With GGA-PBE, we obtain for c-silicon(0 0 1) (film thickness: 6.8 Å, termination: H) (remark: doubtful: it includes the strain energy of another functional's geometry) a surface energy relative to the bulk and H2 molecules of 0.497 J/m². Calculations on wurtzite silicon carbide(10$\bar{1}$0) (film thickness: 13.3 Å, termination: H) with LDA (remark: doubtful: it includes the strain energy of another functional's geometry) yield a surface energy relative to the bulk and H2 molecules of -0.099 J/m². Calculations on Ge$_{2}$Si$_{3}$(1 1 0) in C2/m (film thickness: 7.7 Å, termination: H) with GGA-PBEsol yield a surface energy relative to the bulk and H2 molecules of 0.267 J/m². With optB88-vdW, we obtain for the (10-10) surface of wurtzite SiGe in P63mc (6.8 Å film, hydrogen-capped) (remark: doubtful: it includes the strain energy of another functional's geometry) a surface energy relative to the bulk and H2 molecules of 0.338 J/m².